First-principles data

Q: What does GGA-PBEsol give for the (110) surface of Mg4 Pt5 Ti1 (P4/mmm, No. 123) (film 6.2 angstroms in thickness)?
A: The γ<sub>surf</sub> is 1.64 J/m2.

Task: estimate the LDA result for a thin (010)-oriented layer of Ga3 Mg2 Ni1 (~8 Å thick, indexed on the ordered crystal's axes, outermost Mg replaced by Cd).
Answer: calculated E<sub>g</sub> 0.00 eV